Task: estimate the GGA-PBEsol result for Cu2ZnZrSe3Te (Cm).
Answer: density 6.152 g/cm³, mean distance to the nearest neighbour 2.419 Å, lattice constant a 7.695 Å, lattice constant b 8.170 Å, lattice constant c 6.389 Å and β of the conventional cell 119.4 °

Q: What does GGA-PBEsol give for Heusler AlCo2Ta (ε_biax = +0.5% in the (001) plane)?
A: The density is 10.49 g/cm³, the mean distance to the nearest neighbour is 2.559 Å, the shortest distance from Co to its first shell of neighbours is 2.559 Å, the longest distance from Co to its first shell of neighbours is 2.559 Å and the strain normal to the (001) plane is -0.501 %.

Task: estimate the r²SCAN result for Ga3Lu (#139).
Answer: density 8.583 g/cm³, mean distance to the nearest neighbour 2.761 Å, lattice constant a 7.307 Å, lattice constant c 11.14 Å and mean distance from the Lu site to its 12 nearest neighbours 3.037 Å

Task: estimate the r²SCAN result for MoZr3CN3 (#123).
Answer: density 7.492 g/cm³, mean distance to the nearest neighbour 2.239 Å, lattice constant a 4.580 Å, lattice constant c 4.477 Å and mean distance from the Mo site to its 6 nearest neighbours 2.273 Å

Task: estimate the HSE result for BiPbSe2F (#129).
Answer: density 7.831 g/cm³, mean distance to the nearest neighbour 2.668 Å, lattice constant a 4.136 Å, lattice constant c 14.70 Å and mean distance from the Pb site to its 4 nearest neighbours 2.568 Å

Q: What does r²SCAN give for AgBa2B2Se6 (#12)?
A: The density is 4.967 g/cm³, the mean distance to the nearest neighbour is 2.250 Å, the lattice constant a is 12.42 Å, the lattice constant b is 6.649 Å, the lattice constant c is 7.739 Å and the β of the conventional cell is 113.3 °.

Q: What does r²SCAN give for W4Nb (#87)?
A: The density is 16.92 g/cm³, the mean distance to the nearest neighbour is 2.752 Å, the lattice constant a is 7.142 Å, the lattice constant c is 3.186 Å and the mean distance from the Nb site to its 8 nearest neighbours is 2.780 Å.

Measurements on ScCl3 (R-3) find a density of 2.4 g/cm³ (298 K).
Task: estimate the HSE06+D3 result for ScCl3 (Pmmn).
Answer: density 2.322 g/cm³, mean distance to the nearest neighbour 2.503 Å, lattice constant a 3.335 Å, lattice constant b 7.000 Å, lattice constant c 9.271 Å and mean distance from the Sc site to its 6 nearest neighbours 2.505 Å